Simulation summary

We ran PET-OMAD-S (machine-learned potential) on the neutral gold vacancy (next to 4 Mg and 5 Sc) in orthorhombic MgSc3Au2 in Pmc2_1 (24-site supercell, all Δμ = 0 relative to the elemental phases) and found that its formation energy is 2.44 eV.